Simulation summary

Y2Ti4Ga3C3 (C2/c)
functional: DFT-r2SCAN
Ti–C nearest-neighbor distance: 2.11 Å
Y–C nearest-neighbor distance: 2.46 Å
shortest Ga–Ga bond length: 2.77 Å

Y8CTe3S3 (R-3m, #166)
functional: r2SCAN+rVV10
Y–C nearest-neighbor distance: 2.51 Å
Y–S nearest-neighbor distance: 2.69 Å
Y–Te nearest-neighbor distance: 3.06 Å

BaAgAlF6 (P312, #149)
functional: DFT-r2SCAN
Al–F nearest-neighbor distance: 1.82 Å
Ag–F nearest-neighbor distance: 2.41 Å
Ba–F nearest-neighbor distance: 2.62 Å

Y4C2SeS (P-6m2, #187)
functional: DFT-r2SCAN
Y–C nearest-neighbor distance: 2.54 Å
Y–S nearest-neighbor distance: 2.86 Å
Y–Se nearest-neighbor distance: 2.94 Å

YCo6As4 (P-6m2, #187)
functional: DFT-r2SCAN
Co–As nearest-neighbor distance: 2.31 Å
Y–As nearest-neighbor distance: 2.87 Å

K2Na2IO6 (C2/m, #12)
functional: DFT-r2SCAN
I–O nearest-neighbor distance: 1.87 Å
Na–O nearest-neighbor distance: 2.33 Å
K–O nearest-neighbor distance: 2.66 Å

Pd3Ag8 (C2/m, #12)
functional: DFT-r2SCAN
shortest Ag–Ag bond length: 2.82 Å
Pd–Ag nearest-neighbor distance: 2.84 Å
shortest Pd–Pd bond length: 2.84 Å

Au4ICl3 (Cmm2, #35)
functional: r2SCAN+rVV10
Au–Cl nearest-neighbor distance: 2.33 Å
Au–I nearest-neighbor distance: 2.59 Å

Y3Pd4Ge4 (Immm)
functional: DFT-r2SCAN
Pd–Ge nearest-neighbor distance: 2.58 Å
Y–Ge nearest-neighbor distance: 3.01 Å

K2BiHgO4 (C2, #5)
functional: DFT-r2SCAN
Bi–O nearest-neighbor distance: 2.11 Å
Hg–O nearest-neighbor distance: 2.14 Å
K–O nearest-neighbor distance: 2.71 Å

γ0-Li2MgSiO4
functional: DFT-r2SCAN
Si–O nearest-neighbor distance: 1.63 Å
Li–O nearest-neighbor distance: 1.92 Å
Mg–O nearest-neighbor distance: 1.94 Å

Nb2WMo2 (Cmcm, #63)
functional: DFT-r2SCAN
W–Mo nearest-neighbor distance: 2.69 Å
Nb–Mo nearest-neighbor distance: 2.76 Å

Mg14HfSb (Amm2, #38)
functional: DFT-r2SCAN
shortest Mg–Mg bond length: 3.03 Å
Hf–Sb nearest-neighbor distance: 3.09 Å

C18H32CdN6O8 (C2, #5)
functional: r2SCAN+rVV10
N–H nearest-neighbor distance: 1.01 Å
H–C nearest-neighbor distance: 1.09 Å
C–O nearest-neighbor distance: 1.23 Å
Cd–O nearest-neighbor distance: 2.24 Å

Na2CoMn2S6 (C2/m, #12)
functional: DFT-r2SCAN
Co–S nearest-neighbor distance: 2.29 Å
Mn–S nearest-neighbor distance: 2.37 Å
Na–S nearest-neighbor distance: 2.84 Å

KNaMgH4 (Cmcm, #63)
functional: DFT-r2SCAN
Mg–H nearest-neighbor distance: 1.94 Å
Na–H nearest-neighbor distance: 2.55 Å
K–H nearest-neighbor distance: 2.58 Å